Calculated properties

- beta-gallium oxide, Se_O, O site type: 4 × Ga at mean 2.01 Å, spin polarization 0 μB at q = +4 and 1 μB at q = +3, metastable minimum used for q = +3: HSE06 hybrid DFT (remark: it has rearranged away from the named sites; one charge is never the lowest (negative U); an unsure charge correction; the host also self-traps holes; such energies were too low in their lab check) vertical emission energy if radiative (hole capture at charge +3) 0.25 eV
- HZO (HfZrO4) in Pc, H_i-Va_O associate, O site, 2 Hf + 1 Zr neighbours at a mean 2.11 Å, net moment 0 μB at charge +3 and 1 μB at charge +2: HSE06 hybrid DFT (remark: one charge is never the lowest (negative U); the pair isn't bound at some charges; the host also self-traps holes; such energies were too low in their lab check) vertical emission energy if radiative (hole capture at charge +2) 2.54 eV, vertical photoionization energy (hole release from charge +3) 4.90 eV
- 2H-aluminum nitride, H_i-O_N associate, μ_tot(q = +1) = 1 μB, μ_tot(q = 0) = 0 μB: HISS (remark: one charge is never the lowest (negative U); such values missed their lab check) vertical emission energy if radiative (electron capture at charge +1) 2.98 eV, vertical photoionization energy (electron release from charge 0) 6.17 eV, vertical emission energy if radiative (hole capture at charge 0) 0.45 eV, vertical photoionization energy (hole release from charge +1) 3.63 eV
- 4H-silicon carbide, Mg_Si-B_C associate, hk pair with h on the Si sublattice and k on the C sublattice, net magnetic moment 1 μB when the charge is 0 and 0 μB when it is -1: HSE06 hybrid DFT (remark: one charge is never the lowest (negative U); such energies were too low in their lab check) vertical emission energy if radiative (electron capture at charge 0) 2.13 eV, vertical photoionization energy (electron release from charge -1) 2.77 eV, vertical emission energy if radiative (hole capture at charge -1) 0.37 eV, vertical photoionization energy (hole release from charge 0) 1.01 eV
- alpha-alumina, H_i-Hf_Al associate, μ_tot(q = +2) = 0 μB, μ_tot(q = +1) = 1 μB, q = +2 in a metastable atomic configuration: HISS (remark: one charge is never the lowest (negative U); the pair isn't bound at some charges; such values missed their lab check) vertical emission energy if radiative (electron capture at charge +2) 1.46 eV, vertical photoionization energy (electron release from charge +1) 8.84 eV, vertical emission energy if radiative (hole capture at charge +1) 0.61 eV, vertical photoionization energy (hole release from charge +2) 7.98 eV
- monoclinic zirconia, Au_Zr, μ_tot(q = -2) = 1 μB, μ_tot(q = -3) = 0 μB, q = -2 in a metastable atomic configuration: r2SCAN meta-GGA (remark: it has rearranged away from the named sites; the host also self-traps holes; such energies were too low in their lab check) vertical emission energy if radiative (hole capture at charge -3) 0.77 eV, vertical photoionization energy (hole release from charge -2) 3.80 eV
- rutile (titanium dioxide), Ta_Ti, μ_tot(q = +1) = 0 μB, μ_tot(q = 0) = 1 μB: HISS (remark: depends on the cell's size; the host also self-traps holes; such values missed their lab check) vertical emission energy if radiative (hole capture at charge 0) 2.32 eV
- monoclinic hafnium oxide, Ti_Hf-Mg_Hf associate, μ_tot(q = -2) = 0 μB, μ_tot(q = -3) = 1 μB: HISS (remark: the pair isn't bound at some charges; such values missed their lab check) vertical emission energy if radiative (electron capture at charge -2) 0.80 eV, vertical photoionization energy (electron release from charge -3) 3.16 eV